Computed values

Rb2MgCrF6 [P4/mmm] by r2SCAN+U -> mass density 4.22 g/cm³, energy above the lowest-energy combination of other phases 38 meV/atom
RbZr$_2$N$_3$ [P$\bar{3}$m1] by r²SCAN -> mass density 5.78 g/cm³
(CNCl)4(CCl4) [P-4] by r2SCAN+D4 -> mass density 1.71 g/cm³, energy above the lowest-energy combination of other phases 333 meV/atom
Li$_2$CaSi [P6$_3$/mmc] by r²SCAN -> mass density 1.55 g/cm³, energy above the lowest-energy combination of other phases 117 meV/atom, E$_{coh}$ 2.74 eV/atom
W$_2$Cl$_7$ [C2] by r2SCAN+U+rVV10 -> mass density 4.29 g/cm³, energy above the lowest-energy combination of other phases 97 meV/atom
Ta4RhB4 [C2/m] by PBE -> mass density 13.69 g/cm³, energy above the lowest-energy combination of other phases 36 meV/atom, E$_{coh}$ 7.77 eV/atom, total density of states (TDOS) at E$_F$ 0.42 per eV per atom
Cs$_3$(OH)$_3$·2H$_2$O [Cm] by r2SCAN+rVV10 -> mass density 3.86 g/cm³, energy above the lowest-energy combination of other phases 15 meV/atom, E$_{coh}$ 3.55 eV/atom
VF$_3$ [R$\bar{3}$c] by r2SCAN+rVV10 -> mass density 3.74 g/cm³, energy above the lowest-energy combination of other phases -128 meV/atom, E$_{coh}$ 5.20 eV/atom; vs measured: density 3.36 g/cm³ (292 K, pycnometer), cohesive energy 5.09 eV per atom (heats of formation)
Ca$_2$Pt$_3$O$_8$ [R$\bar{3}$m] by r²SCAN -> mass density 7.67 g/cm³, energy above the lowest-energy combination of other phases -19 meV/atom, E$_{coh}$ 4.92 eV/atom
Co$_2$Pd$_4$Pt$_4$Si [P4/mmm] by r²SCAN -> mass density 13.90 g/cm³, energy above the lowest-energy combination of other phases 94 meV/atom, E$_{coh}$ 5.05 eV/atom
ordered Mg$_{0.5}$Cd$_{0.5}$Cr$_2$O$_4$ [F$\bar{4}$3m] by r2SCAN+U -> mass density 5.13 g/cm³, energy above the lowest-energy combination of other phases 12 meV/atom
Li2Mn2Tl13O3 [C2/m] by r²SCAN -> mass density 10.32 g/cm³, energy above the lowest-energy combination of other phases 95 meV/atom, E$_{coh}$ 2.85 eV/atom, total density of states (TDOS) at E$_F$ 0.39 per eV per atom